DFT results

silicon carbide (P6<sub>3</sub>mc), Sc_Si at a triple Shockley stacking fault (3SSF) of type (5,3) on (0001), 4H polytype, Zhdanov notation read towards the Si face, charge state -1
functional: HSE06 on r2SCAN geometries (VASP)
remark: not checked against measurements; uncertain by about 0.01 eV from the potential step across the fault
energy change on moving the guest from a bulk cubic site on its lower-energy side of the polar fault to the site nearest the fault plane (negative if bound): 0.324 eV
energy change on moving the guest from a bulk cubic site on its lower-energy side of the polar fault to the lowest-energy site near the fault (negative if bound): 0.083 eV

ruthenium aluminide (Pm-3m), iron on an aluminum site at an antiphase domain boundary lying on (112), R = 1/2[11-1], after in-plane sliding away from the ideal structure
functional: RPBE on r2SCAN geometries
remark: not checked against measurements
segregation energy at the site closest to the fault plane (negative = bound): -0.212 eV

ruthenium (P6<sub>3</sub>/mmc), Al solute atom at an Ru lattice site, coherent TB on (10-11),
functional: PBEsol on r2SCAN geometries
remark: not checked against measurements
ΔE<sub>seg</sub> (smaller-volume site in the fault plane, negative = segregation favored): -0.422 eV

Zr (P63/mmc), Be on Zr's site at the I2 stacking fault on (0001)
functional: r2SCAN meta-GGA
remark: not checked against measurements
segregation energy at the site closest to the fault plane (negative = bound): -0.114 eV
segregation energy at the lowest-energy site near the fault (negative = bound): -0.133 eV

aluminum nitride (P6<sub>3</sub>mc), O_N at the (0001) I2 stacking fault, charge state +1
functional: r2SCAN meta-GGA
remark: not checked against measurements
dopant segregation energy at the site closest to the fault plane, taken from the side of the polar fault with the lower dopant energy, negative values meaning segregation is favored: 0.225 eV
dopant segregation energy at the most favorable site near the fault, taken from the side of the polar fault with the lower dopant energy, negative values meaning segregation is favored: 0.021 eV

iridium (Fm-3m), substitutional Au on the Ir site at the (111) intrinsic stacking fault
functional: r2SCAN meta-GGA
remark: not checked against measurements
segregation energy at the site closest to the fault plane (negative = bound): -0.169 eV

cadmium telluride (F-43m), S solute atom at an Te lattice site, coherent TB on (111),, rotational twin, defect charge q = 0
functional: r2SCAN meta-GGA
remark: not checked against measurements
segregation energy at the site closest to the fault plane (negative = bound): -0.003 eV
change in fault energy per 1% of sites, estimated for a dilute random solid solution: -0.1 mJ/m²

zinc telluride (F-43m), substitutional Ga on the Zn site at the (111) intrinsic stacking fault, charge state +1
functional: HSE06 on r2SCAN geometries
remark: not checked against measurements
dopant segregation energy at the site closest to the fault plane, taken from the side of the polar fault with the lower dopant energy, negative values meaning segregation is favored: 0.007 eV
dopant segregation energy at the most favorable site near the fault, taken from the side of the polar fault with the lower dopant energy, negative values meaning segregation is favored: 0.005 eV

Mo (Im-3m), W on Mo's site at the top of the slip by 1/2[11-1] on (112)
functional: PBEsol on r2SCAN geometries
remark: not checked against measurements
segregation energy at the site closest to the fault plane (negative = bound): 0.083 eV
segregation energy at the lowest-energy site near the fault (negative = bound): 0.021 eV

copper (Fm-3m), Y solute atom at an Cu lattice site, coherent TB on (111),
functional: RPBE on r2SCAN geometries
remark: not checked against measurements
segregation energy at the site closest to the fault plane (negative = bound): -0.033 eV

molybdenum disilicide (I4/mmm), substitutional Ti on the Mo site at a stacking fault on the (110) plane, displacement vector 1/4[1-11]
functional: PBEsol on r2SCAN geometries
remark: not checked against measurements
segregation energy at the site closest to the fault plane (negative = bound): -0.260 eV

germanium (Fd-3m), H interstitial at an extrinsic (111) SF, charge state +1
functional: r2SCAN (VASP)
remark: not checked against measurements
segregation energy E<sub>seg</sub> for the most favourable site at or adjacent to the fault (negative for binding): -0.095 eV

niobium (Im-3m), Nb-site Li at the energy barrier top for 1/2[1-11] shear on (110)
functional: RPBE on r2SCAN geometries
remark: not checked against measurements
segregation energy at the site closest to the fault plane (negative = bound): -0.162 eV

Cl in place of one Ti atom 2.2 Å below the TiN(100) surface, optimized geometry has Cl off its nominal site
functional: rev-vdW-DF2
remark: this method missed its lab check on pure metals; metastable, as the impurity lies over 1 eV lower away from the site; reference state: run without spin, though it may be magnetic
segregation energy relative to the equivalent site 4.2 Å below the surface (negative if this site is favored): 0.75 eV

Pt (Fm-3m), Sn on Pt's site at the intrinsic stacking fault on (111)
functional: PBEsol on r2SCAN geometries
remark: not checked against measurements
segregation energy at the site closest to the fault plane (negative = bound): -0.153 eV

Re (P63/mmc), Hf on Re's site at the I2 stacking fault on (0001)
functional: RPBE on r2SCAN geometries
remark: not checked against measurements
segregation energy at the site closest to the fault plane (negative = bound): -0.647 eV

Co/Si-terminated CoSi(100) with one Si atom in the outermost plane replaced by W
functional: r2SCAN+rVV10 on rescaled rev-vdW-DF2 geometries
remark: the same calculation in rev-vdW-DF2 missed its lab check on pure metals; the slab may have a lower magnetic state
segregation energy relative to the equivalent site 4.4 Å below the surface (negative if this site is favored): 0.05 eV

aluminum phosphide (F-43m), substitutional Bi on the P site at the (111) intrinsic stacking fault, charge state 0
functional: HSE06 on r2SCAN geometries (VASP)
remark: not checked against measurements
segregation energy at the site closest to the fault plane (negative = bound): -0.026 eV

indium nitride (P6<sub>3</sub>mc), Ca substituting for In at the I1 intrinsic stacking fault on (0001), charge state -1
functional: r2SCAN meta-GGA
remark: not checked against measurements
dopant segregation energy at the site closest to the fault plane, taken from the side of the polar fault with the lower dopant energy, negative values meaning segregation is favored: 0.072 eV
dopant segregation energy at the most favorable site near the fault, taken from the side of the polar fault with the lower dopant energy, negative values meaning segregation is favored: 0.000 eV

Ti in place of one N atom in the top plane of the N-terminated ε-TaN(10-11) surface, optimized geometry has Ti off its nominal site
functional: rev-vdW-DF2
remark: this method missed its lab check on pure metals; magnetic, but relaxed without spin; reference state: metastable, as a structure with a displaced host atom lies over 1 eV lower
segregation energy relative to the equivalent site 4.8 Å below the surface (negative if this site is favored): -5.74 eV

Ti in place of one Ni atom in the top plane of the Ni-terminated δ-Ni2Si(100) surface, axes b < a < c
functional: RPBE on rescaled rev-vdW-DF2 geometries
remark: the same calculation in rev-vdW-DF2 missed its lab check on pure metals
segregation energy relative to the equivalent site 4.4 Å below the surface (negative if this site is favored): 0.00 eV

substitutional Co atom in the top layer of Al(111)
functional: rev-vdW-DF2
remark: this method missed its lab check on pure metals; a lower magnetic state may have been missed; reference state: a lower magnetic state may have been missed
segregation energy relative to the equivalent site 4.7 Å below the surface (negative if this site is favored): 0.30 eV

gallium phosphide (F-43m), Mg solute atom at an Ga lattice site, coherent TB on (111),, rotational twin, defect charge q = -1
functional: PBEsol on rescaled r2SCAN geometries (VASP)
remark: not checked against measurements; uncertain by about 0.005 eV from the potential step across the fault
dopant segregation energy at the site closest to the fault plane, taken from the side of the polar fault with the lower dopant energy, negative values meaning segregation is favored: -0.019 eV

gallium arsenide (F-43m), H interstitial at the (111) ISF, charge state +1
functional: r2SCAN (VASP)
remark: not checked against measurements; uncertain by about 0.005 eV from the potential step across the fault
minimum segregation energy over sites in the planar fault, for the side of the polar fault on which the defect has the lower energy, negative if bound to the fault: -0.051 eV

Mg substituting for one Si atom at a depth of 2.7 Å in Si-terminated IrSi(011), axes chosen so that b < a < c
functional: BEEF-vdW on rescaled rev-vdW-DF2 geometries
remark: the same calculation in rev-vdW-DF2 missed its lab check on pure metals; reference state: a whole plane shifted sideways, so it may depend on the slab's size
segregation energy relative to the equivalent site 4.5 Å below the surface (negative if this site is favored): -0.47 eV

zinc oxide (P6<sub>3</sub>mc), Hg_Zn at the (0001) I2 stacking fault, charge state 0
functional: HSE06 on r2SCAN geometries
remark: not checked against measurements
segregation energy at the site closest to the fault plane (negative = bound): -0.078 eV

boron nitride (F-43m), substitutional In on the B site at the (111) intrinsic stacking fault, charge state 0
functional: r2SCAN meta-GGA
remark: not checked against measurements
segregation energy at the site closest to the fault plane (negative = bound): -0.579 eV
change in fault energy per 1% of sites, estimated for a dilute random solid solution: -17.8 mJ/m²

titanium (P6<sub>3</sub>/mmc), Pd_Ti at the (0001) I2 stacking fault
functional: PBEsol on r2SCAN geometries
remark: not checked against measurements
segregation energy at the site closest to the fault plane (negative = bound): -0.113 eV
segregation energy at the lowest-energy site near the fault (negative = bound): -0.194 eV

silver (Fm-3m), substitutional In on the Ag site at the (111) intrinsic stacking fault
functional: RPBE on rescaled r2SCAN geometries (VASP)
remark: not checked against measurements
segregation energy at the site closest to the fault plane (negative = bound): -0.013 eV

cadmium sulfide (P6<sub>3</sub>mc), Li interstitial at the (0001) I2 stacking fault, charge state +1
functional: HSE06 on r2SCAN geometries
remark: not checked against measurements
minimum segregation energy over sites in the planar fault, for the side of the polar fault on which the defect has the lower energy, negative if bound to the fault: -0.210 eV

tantalum (Im-3m), Ru solute atom at an Ta lattice site, coherent TB on (112),, after a lateral shift from the ideal structure
functional: PBEsol on r2SCAN geometries
remark: not checked against measurements
segregation energy at the site closest to the fault plane (negative = bound): 0.222 eV
segregation energy at the lowest-energy site near the fault (negative = bound): 0.090 eV

tungsten (Im-3m), W-site La at the energy barrier top for 1/2[11-1] shear on (112)
functional: r2SCAN meta-GGA
remark: not checked against measurements
segregation energy at the site closest to the fault plane (negative = bound): -1.982 eV